Simulation summary

Au3TaSeTe3 [R3m] by optB88-vdW -> me* 0.23 mₑ
Ti2VSi3 [Amm2], +1.6% biaxial strain in the (100) plane, other dimensions held by r2SCAN -> lowest ω_opt(Γ) (< 0 if imaginary) 149.6 1/cm
NiYScSiO6 [R3] by PBEsol -> formation enthalpy -2.74 eV/atom
wolframite-type MgMoO4 by HSE06 (remark: without LO-TO splitting) -> highest-frequency Γ mode without LO–TO splitting 933 1/cm